DFT results

Within DFT-PBEsol, the (100) surface of MgLaRhGe2 (I-4m2) (12.5 Å slab) is found to have a surface formation energy of 1.4 J m⁻².

The (010) surface of FePt3Cu2 (Cmmm) (5.8 Å slab) was studied in WC (remark: doubtful: it includes the strain energy of another functional's geometry), where its surface formation energy equals 2.3 J m⁻².

Within DFT (r2SCAN), the (010) surface of LiSnBr3 (P21/m) (6.5 Å film) is found to have a surface formation energy of 0.2 J m⁻².

The (11-20) surface of Hf3O (P6322) (8.3 Å slab) was studied in MACE-MPA-0 (machine-learned potential), where its surface formation energy equals 2.1 J m⁻².

The (110) surface of LaSb (P4/mmm) (14.6 Å slab) was studied in DFT (r2SCAN), where its surface formation energy equals 0.7 J m⁻².

Within DFT (r2SCAN), the (100) surface of stannite-type Cu2HgGeTe4 (6.1 Å slab) is found to have a surface formation energy of 0.5 J m⁻².

The (100) surface of TaW3 (Immm) (9.5 Å slab) was studied in hybrid DFT (HSE06) (remark: doubtful: it includes the strain energy of another functional's geometry), where its surface formation energy equals 4.3 J m⁻².

The (001) surface of SrRuPb2O6 (P21/c) (8.3 Å film) was studied in DFT (r2SCAN) (remark: doubtful: it includes the strain energy of another functional's geometry), where its surface formation energy equals 0.7 J m⁻².